Task: estimate the HSE06 hybrid DFT result for CeZnIn (P63/mmc).
Answer: net magnetic moment 0.49 μB/atom

Task: estimate the HSE06 hybrid DFT result for HP3-SiS<sub>2</sub> (+1.2% shear strain between [110] and [001]).
Answer: computed smallest direct gap 4.409 eV, energy relative to the unstrained cell 0.329 meV/atom and shear stress 0.389 GPa

Q: What does r2SCAN+SOC give for HfVSeTe3 (Pm)?
A: The net magnetic moment is 0.25 μB/atom.

Q: What does r2SCAN meta-GGA give for VFeCoNi (#47) (remark: doubtful)?
A: The formation energy is -0.14 eV/atom.

Task: estimate the rev-vdW-DF2 result for TeP<sub>2</sub>O<sub>6</sub>F<sub>2</sub> (#147).
Answer: volume 14.4 Å³/atom

Q: What does r2SCAN+rVV10 give for Ta<sub>2</sub>Sn<sub>3</sub>S<sub>6</sub>Se<sub>4</sub> (#156)?
A: The density is 5.955 g/cm³, the mean distance to the nearest neighbour is 2.567 Å, the lattice constant a is 3.608 Å, the lattice constant c is 30.33 Å and the mean distance from the Ta site to its 6 nearest neighbours is 2.567 Å.

Q: What does HSE06 hybrid DFT give for Rb4IrS4 (C2/m) (remark: not the ground state)?
A: The largest spin moment on one atom is 1.476 μB.

Q: What does HSE06 hybrid DFT give for RbZn<sub>4</sub>P<sub>3</sub> (#166)?
A: The computed smallest direct gap is 1.387 eV.

Task: estimate the HSE06 hybrid DFT result for Ba2LaCoO6 (Fm-3m) (+2% biaxial strain in the (001) plane).
Answer: largest spin moment on one atom 2.012 μB

Q: What does HSE06 hybrid DFT give for YbFCl (#129) (remark: doubtful: two programs disagree under PBEsol; 4f levels left out)?
A: The computed smallest direct gap is 7.473 eV.

Task: estimate the SevenNet-0 (machine-learned potential) result for YGeTaO<sub>6</sub> (#102).
Answer: bulk modulus 179 GPa

Task: estimate the HSE06 hybrid DFT result for GaAl<sub>3</sub>BP<sub>5</sub> (#160) (-0.5% biaxial strain in the (10-10) plane).
Answer: computed smallest direct gap 1.827 eV

Task: estimate the SevenNet-0 (machine-learned potential) result for W4Mo3 (R-3m).
Answer: elastic constant C11 313.4 GPa, elastic constant C12 313.6 GPa, elastic constant C13 270.2 GPa, elastic constant C33 327.1 GPa and elastic constant C44 14.30 GPa

Q: What does MEAM (force field) give for L10 CoNi (#123) (started as Cmmm)?
A: The volume is 11.0 Å³/atom.

Q: What does r2SCAN+rVV10 give for LuTi<sub>2</sub>Ir<sub>2</sub> (#139)?
A: The volume is 18.7 Å³/atom.

Q: What does vdW-DF2 give for N<sub>2</sub>Se<sub>3</sub>O<sub>2</sub> (#15) (remark: doubtful: it includes the strain energy of another functional's geometry)?
A: The formation energy is 0.23 eV/atom.

Task: estimate the SOGGA result for NaBrF2 (R-3m).
Answer: lowest optical phonon at the zone centre (negative if imaginary) 133.5 cm⁻¹

Task: estimate the MACE-MPA-0 (machine-learned potential) result for Zr<sub>3</sub>RhFe<sub>2</sub>Al<sub>3</sub> (#189).
Answer: volume 16.4 Å³/atom

Q: What does DFT (PBEsol) give for Ba<sub>2</sub>LuTaO<sub>6</sub> (#123)?
A: The formation energy is -3.13 eV/atom.

Q: What does GFN1-xTB (tight binding) give for Ga<sub>6</sub>NP<sub>5</sub> (#156) (+1% biaxial strain in the (0001) plane)?
A: The energy relative to the unstrained cell is 1.993 meV/atom and the mean in-plane stress, positive in tension is 1.497 GPa.

Task: estimate the vdW-DF3-opt2 result for Pd<sub>5</sub>SnP (#123).
Answer: density of states within about 0.2 eV of the Fermi level 0.455 states/eV per atom

Task: estimate the WC result for Bi<sub>2</sub>InS<sub>4</sub>I (#12).
Answer: hole mass (harmonic mean over directions) 0.729 m_e

Q: What does PET-MAD-S 1.6 (machine-learned potential) give for SrCu<sub>2</sub>GeSb<sub>2</sub> (#164) (+1% biaxial strain in the (0001) plane)?
A: The volume is 22.6 Å³/atom.

Task: estimate the HSE12s result for Pd<sub>4</sub>Ni<sub>4</sub>Pt (#139) (remark: doubtful: the cells may be in different spin or electronic states, so their differences needn't come from the stated change).
Answer: net magnetic moment 0.72 μB/atom